Within HSE06+BSE, LiAgTe [Cmme] is found to have a n$_{BSE}$(589 nm) of 2.897.